ZnPd2PtO6 in Cmmm by r2SCAN -> Fermi-level density of states g(E<sub>F</sub>) in the presence of SOC 0.07 per eV per atom
Y<sub>6</sub>As<sub>5</sub>Te in C2/m, monoclinic by r²SCAN+rVV10 -> Fermi-level density of states g(E<sub>F</sub>) in the presence of SOC 0.17 per eV per atom
Ca<sub>5</sub>Au<sub>4</sub> in P2<sub>1</sub>/c, monoclinic by r2SCAN -> Fermi-level density of states g(E<sub>F</sub>) in the presence of SOC 0.51 per eV per atom
Sc6CoBi2 in P-62m by r2SCAN -> Fermi-level density of states g(E<sub>F</sub>) in the presence of SOC 0.61 per eV per atom
Ti<sub>4</sub>TaIn<sub>3</sub> in I4/mmm, tetragonal by r2SCAN -> Fermi-level density of states g(E<sub>F</sub>) in the presence of SOC 0.43 per eV per atom
SrPdSn in C2/m, monoclinic by r2SCAN -> Fermi-level density of states g(E<sub>F</sub>) in the presence of SOC 0.49 per eV per atom
PaFe<sub>2</sub>B<sub>6</sub> in Immm, orthorhombic by r2SCAN -> Fermi-level density of states g(E<sub>F</sub>) in the presence of SOC 0.33 per eV per atom
FeAuZn6 in P4/mmm by r2SCAN -> Fermi-level density of states g(E<sub>F</sub>) in the presence of SOC 0.37 per eV per atom
ZrTa<sub>5</sub> in Cmmm, orthorhombic by r2SCAN -> Fermi-level density of states g(E<sub>F</sub>) in the presence of SOC 1.40 per eV per atom, binding energy per atom relative to free atoms (SOC included) 7.10 eV atom⁻¹
Ta<sub>6</sub>WMo in I4/mmm, tetragonal by r2SCAN -> Fermi-level density of states g(E<sub>F</sub>) in the presence of SOC 1.07 per eV per atom
Hf<sub>4</sub>ZrN<sub>4</sub> in I4/m, tetragonal by r2SCAN -> Fermi-level density of states g(E<sub>F</sub>) in the presence of SOC 0.41 per eV per atom, binding energy per atom relative to free atoms (SOC included) 7.15 eV atom⁻¹
MnPtSi in P-6m2, hexagonal by r2SCAN -> Fermi-level density of states g(E<sub>F</sub>) in the presence of SOC 0.32 per eV per atom, binding energy per atom relative to free atoms (SOC included) 4.92 eV atom⁻¹
Rh2AuSi4 in R-3m by r2SCAN -> Fermi-level density of states g(E<sub>F</sub>) in the presence of SOC 0.32 per eV per atom
Ba<sub>7</sub>CuAu<sub>4</sub> in Cm, monoclinic by r2SCAN -> Fermi-level density of states g(E<sub>F</sub>) in the presence of SOC 0.66 per eV per atom
Ac2Fe2Ge2C in C2/m by r2SCAN -> Fermi-level density of states g(E<sub>F</sub>) in the presence of SOC 0.12 per eV per atom
Cu2Au6Zn in C2/m by r2SCAN -> Fermi-level density of states g(E<sub>F</sub>) in the presence of SOC 0.25 per eV per atom